Calculated properties

LiZnAsO4 (space group R3) was studied in r2SCAN, where its rigidity modulus equals 27 GPa and its Young's modulus (Y) equals 73 GPa.

BCaClN2Sr (space group R3m, no. 160) was studied in r2SCAN, where its rigidity modulus equals 20 GPa and its Young's modulus (Y) equals 54 GPa.

CsTlCaSi4O10 (space group P-1) was studied in r2SCAN+rVV10, where its rigidity modulus equals 25 GPa and its Young's modulus (Y) equals 63 GPa.

CsNb5W4Si18N36 (space group P-6) was studied in PBEsol, where its rigidity modulus equals 41 GPa and its Young's modulus (Y) equals 103 GPa.

Within r2SCAN, C9GdHf16N36V (space group Cm, no. 8) is found to have a rigidity modulus of 32 GPa and a Young's modulus (Y) of 90 GPa.

PbP3 (space group R-3m) was studied in r2SCAN+rVV10, where its rigidity modulus equals 19 GPa and its Young's modulus (Y) equals 50 GPa.

Within r2SCAN, BaMgBeAl2N4 (space group I4/m) is found to have a rigidity modulus of 95 GPa and a Young's modulus (Y) of 235 GPa.

Al4Ga2O9 (space group C2/m, no. 12) was studied in r2SCAN, where its rigidity modulus equals 101 GPa and its Young's modulus (Y) equals 259 GPa.

GaNiSi (space group Pnma, no. 62) was studied in r2SCAN, where its rigidity modulus equals 81 GPa and its Young's modulus (Y) equals 204 GPa.

Cs3LaS6SnTh (space group P6322, no. 182) was studied in r2SCAN+rVV10, where its rigidity modulus equals 21 GPa and its Young's modulus (Y) equals 53 GPa.

Within r2SCAN+rVV10, Ta8W (space group I4/mmm, no. 139) is found to have a rigidity modulus of 76 GPa and a Young's modulus (Y) of 203 GPa.

Sb9Te (space group P-3m1, no. 164) was studied in r2SCAN+D4, where its rigidity modulus equals 25 GPa and its Young's modulus (Y) equals 61 GPa.